Relaxed structures from a DFT study of the reaction Si2H6* + F* → SiH3SiH2* + HF* on Si-terminated tetragonal MoSi2(112) precovered with 14.5 F per nm²

They can include metastable forms and reference structures, such as a clean host or a free molecule. Learned potentials proposed many of the starting structures, and made any amorphous part.

A slab (F18Mo24Si60), relaxed in rev-vdW-DF2 with the first 48 atoms held:
102
Lattice="12.8556 0 0 -3.222 9.6417 0 0 0 27.5" pbc="T T F"
Si 3.178 3.18 6
Si 9.606 3.18 6
Si -0.039 6.394 6
Si 6.389 6.394 6
Si 3.172 9.608 6
Si 9.6 9.608 6
Si 5.609 2.397 6.673
Si 12.036 2.397 6.673
Si 2.392 5.611 6.673
Si 8.82 5.611 6.673
Si -0.825 8.825 6.673
Si 5.603 8.825 6.673
Mo 1.581 1.583 7.321
Mo 8.009 1.583 7.321
Mo 4.793 4.797 7.321
Mo 11.22 4.797 7.321
Mo 1.576 8.011 7.321
Mo 8.004 8.011 7.321
Si 3.982 0.769 7.968
Si 10.41 0.769 7.968
Si 0.765 3.983 7.968
Si 7.193 3.983 7.968
Si 3.977 7.197 7.968
Si 10.404 7.197 7.968
Si 3.196 3.199 8.641
Si 9.624 3.199 8.641
Si -0.02 6.413 8.641
Si 6.407 6.413 8.641
Si 3.191 9.627 8.641
Si 9.619 9.627 8.641
Mo 5.597 2.385 9.289
Mo 12.024 2.385 9.289
Mo 2.38 5.599 9.289
Mo 8.808 5.599 9.289
Mo -0.836 8.813 9.289
Mo 5.591 8.813 9.289
Si 1.57 1.571 9.937
Si 7.997 1.571 9.937
Si 4.781 4.785 9.937
Si 11.209 4.785 9.937
Si 1.564 7.999 9.937
Si 7.992 7.999 9.937
Si 4 0.787 10.609
Si 10.428 0.787 10.609
Si 0.784 4.001 10.609
Si 7.212 4.001 10.609
Si 3.995 7.215 10.609
Si 10.423 7.215 10.609
Mo 3.189 3.177 11.235
Mo 9.619 3.177 11.242
Mo 6.382 6.396 11.209
Mo 3.164 9.603 11.244
Mo 9.595 9.614 11.21
Mo -0.043 6.394 11.261
Si 2.421 5.54 11.894
Si 8.703 5.629 11.86
Si 5.562 2.338 12.035
Si 12.024 2.344 12.01
Si -0.898 8.829 11.971
Si 5.549 8.78 12.039
Si 8.007 8.045 12.445
Si 1.606 1.597 12.45
Si 8.069 1.607 12.493
Si 4.848 4.827 12.504
Si 1.563 8.007 12.488
Si -1.573 4.748 12.583
Mo 10.491 0.783 13.232
Mo 0.838 4.028 13.155
Mo 7.21 4.001 13.152
Mo 3.971 7.177 13.241
Mo 10.402 7.214 13.158
Mo 3.995 0.772 13.266
Si 0.056 6.385 13.772
Si 9.329 5.19 14.13
Si 9.318 2.82 14.194
Si 2.647 2.76 14.297
Si 5.997 5.891 14.439
Si 9.089 8.89 14.418
Si 2.371 5.712 14.527
Si 2.5 8.916 14.497
F 7.089 7.06 14.902
Si 11.834 1.819 15.046
F 6.494 2.879 15.007
F -0.26 3.301 15.048
Si -1.157 7.969 15.042
F 6.249 9.486 15.039
F 0.427 0.872 15.117
Si 5.046 2.086 15.066
Si 4.978 8.415 15.108
F -0.376 9.43 15.087
F 4.172 3.598 15.157
F 7.105 0.213 15.345
F 2.199 2.41 15.819
F 8.954 2.594 15.767
F 5.692 5.36 15.936
F 1.909 8.442 15.93
F 8.743 8.611 15.971
F 2.288 5.537 16.123
F 5.001 1.662 16.594
F 11.413 1.757 16.574
F -1.254 7.632 16.591
F 5.027 8.014 16.642
